Calculations on a Pt-on-Ir substitution in Al3Ir (space group P42/mnm) (1 in 8) with r2SCAN yield a lattice constant a of 6.570 Å, a lattice constant c of 6.364 Å, a mean distance from the doped site to its 9 nearest neighbours of 2.585 Å and a change in volume per atom of 0.204 %.
With PBEsol, we obtain for an Ag-on-Pd substitution in PdPtCa2 (space group P4/mmm) (1 in 8) a density of states within about 0.4 eV of the Fermi level of 0.287 states/eV per atom.
Calculations on ZnCuRhHf (space group F-43m) with r2SCAN yield a density of states within about 0.4 eV of the Fermi level of 0.582 states/eV per atom.
Calculations on the (100) surface plane of AlScGe (space group C2/m) (4.1 Å film) with r2SCAN yield a density of states within about 0.2 eV of the Fermi level of 0.454 states/eV per atom.